1. pristine Ir(111), reaction C4H9S* → C4H9* + S* at a full inhibitor layer of butanethiol (bound by BuSH → C4H9S* + ½ H2; 5.7 per nm²), in-plane cell area 1.59 nm²: optB88-vdW//r²SCAN+rVV10 (remark: r2SCAN+rVV10 missed its lab check on layers' densities and losses; the products may lie far above their lowest places) ΔE_rxn (adsorbed products) 0.10 eV
2. bare TiN(100), reaction MoCl5 → MoCl4* + Cl* at a full inhibitor layer of p-toluidine (bound by toluidine → C7H8N* + ½ H2; 5.6 per nm²), 1.78 nm² cell: optB88-vdW//r²SCAN+rVV10 (remark: not checked against measurements; the top may be a constrained point on the way into the layer) ETS relative to the separated reactants 6.06 eV, shift of the transition-state energy by the inhibitor, inhibited less uninhibited surface, each at its best site 11.13 eV
3. wz-CoO(0001) with 5.7 bridging OH nm⁻², as a model of the native oxide on cobalt, reaction [C4H10O3P]* + Ru(tmm)(CO)3 → [C4H10O3P]Ru(tmm)(CO)2* + CO (Ru(tmm)(CO)3 = tricarbonyl(trimethylenemethane)ruthenium) at a full inhibitor layer of butylphosphonic acid (bound by BuPO3H2 → PC4H10O3* + H*; 2.8 per nm²), cell footprint 1.40 nm², gas pressure set to 10 Pa: transition-state theory on r²SCAN+rVV10 (remark: not checked against measurements; an unconfirmed saddle; with estimated vibrations) Arrhenius parameter Ea for the rate constant from the adsorbed state at 250 °C 1.84 eV, log10(ν / s⁻¹) of the reaction out of the adsorbed state at 250 °C 13.0, log10[k(250 °C)/s⁻¹] for the adsorbed precursor state reacting -4.7, log10(k_−1/s⁻¹) for the reverse step at 250 °C 9.0, log10 of the probability of reaction per gas-surface collision at 250 °C -17.3
4. a-Ta2O5 at 4.7 OH nm⁻² with surface-bound O-Mo(PhEt)(PhEt·H)* from the bis(ethylbenzene)molybdenum + O-H* step that moves H onto a PhEt ring, reaction Mo(PhEt)(PhEt·H)* + H2 → MoH(PhEt)* + PhEt·H2, cell footprint 1.27 nm², gas pressure set to 10 Pa: transition-state theory on optB88-vdW//r²SCAN+rVV10 (remark: not checked against measurements; a lower path may exist; a structure isn't fully relaxed; one patch of a glass that a learned potential made; the precursor's own reaction is doubtful; the reference surface isn't in its lowest form; the saddle may be that of another motion; the slab has a lower form; the surface rearranged as it relaxed) log10(k_−1/s⁻¹) for the reverse step at 250 °C 11.4, log10 of the probability of reaction per gas-surface collision at 250 °C -7.8